With optB88-vdW//rev-vdW-DF2, we obtain for the reaction Ru(Cp)* → Ru* + (Cp)* on Ru(10-11) (remark: the same calculation in rev-vdW-DF2 missed its lab check; the saddle has no imaginary mode on a rigid slab; the barrier may be too low, as DFT didn't follow the whole path; DFT didn't follow the whole path) an activation barrier from the adsorbed reactant of 0.83 eV.
Calculations on the reaction cyclo[CH(SiCl2)CHCHCHCH]* → cyclo[CH(SiCl)CHCHCHCH]* + Cl* on Ni/Si-terminated NiSi(010) (axes b < a < c) with optB88-vdW//rev-vdW-DF2 (remark: the same calculation in rev-vdW-DF2 missed its lab check; the saddle has no imaginary mode on a rigid slab) yield an activation barrier from the adsorbed reactant of 0.37 eV.
Calculations on COH* dissociation to CO* + H* at the (111) surface of iridium with RPBE//rev-vdW-DF2 yield an activation barrier from the adsorbed reactant of 1.13 eV.
With rev-vdW-DF2, we obtain for the formation of Mo(NH₂)(CO)₂* and H* from Mo(NH₃)(CO)₂* on the Mo/N-terminated β-Mo₂N(001) slab (remark: this method missed its lab check; the surface itself rearranges) an activation barrier from the adsorbed reactant of 1.09 eV.
With rev-vdW-DF2, we obtain for Si₃H₈* → SiH₃SiH₂SiH₂* + H* on O-precovered, Si-terminated tetragonal MoSi₂(112) (12.1 O/nm²) (slab cell with a surface area of 1.24 nm²) (remark: this method missed its lab check on clean surfaces' barriers; the surface itself rearranges; the layer has a lower arrangement that the search missed; may include a further rebuilding of the surface; the saddle is mainly another motion than the bond's breaking) an activation barrier from the adsorbed reactant of 0.75 eV and a reverse activation barrier from the separately adsorbed products of 0.99 eV.
Calculations on CH₂CCHC* dissociation to CHCCHC* + H* at the (111) surface of rhodium with rev-vdW-DF2 (remark: this method missed its lab check) yield an activation barrier from the adsorbed reactant of 0.73 eV.
Calculations on MoOCl* dissociation to MoCl* + O* at the (321) surface of molybdenum with rev-vdW-DF2 (remark: this method missed its lab check) yield an activation barrier from the adsorbed reactant of 0.61 eV.
Calculations on the reaction SiH3SiHSiH3* → SiH3SiH* + SiH3* on Si/Ti-terminated C54-TiSi2(131) (axes a < b < c) with RPBE//rev-vdW-DF2 (remark: the saddle has no imaginary mode on a rigid slab; the barrier may be too low, as DFT didn't follow the whole path) yield an activation barrier from the adsorbed reactant of 0.06 eV.
With RPBE//rev-vdW-DF2, we obtain for the elementary step Ta(NH)F₄(ad) → TaF₄(ad) + NH(ad) on ε-TaN(101̄1) terminated by N atoms an activation barrier from the adsorbed reactant of 0.75 eV.
Calculations on AlH(CH₃)₂* → AlH(CH₃)* + CH₃* on the Al/Sc-terminated Al₃Sc(111) surface with 16.4 preadsorbed Al atoms/nm² (slab cell with a surface area of 1.16 nm²) with RPBE//rev-vdW-DF2 (remark: the surface itself rearranges; the layer rearranges into a lower form than its reference; an adsorbed state may be short-lived; counts from the reactant's rearranged layer) yield an activation barrier from the adsorbed reactant of 0.61 eV.
With optB88-vdW//rev-vdW-DF2, we obtain for the splitting of surface-bound SiH₃SiH₂SiH₂ into surface-bound SiH₃SiH₂ and SiH₂ on the Si-terminated (210) face of TiSi (b shortest, a longest) (remark: the same calculation in rev-vdW-DF2 missed its lab check; an adsorbate has partly split) an activation barrier from the adsorbed reactant of 0.73 eV.
Calculations on the surface reaction AlClF₂_ads → AlClF_ads + F_ads on RhAl(110), Al/Rh termination with RPBE//rev-vdW-DF2 yield an activation barrier from the adsorbed reactant of 0.50 eV and an energy of the transition state relative to the gas-phase reactant of -0.69 eV.
Calculations on the surface reaction OSiO_ads → SiO_ads + O_ads on CoAl(110), Al/Co termination with RPBE//rev-vdW-DF2 yield an activation barrier from the adsorbed reactant of 0.78 eV.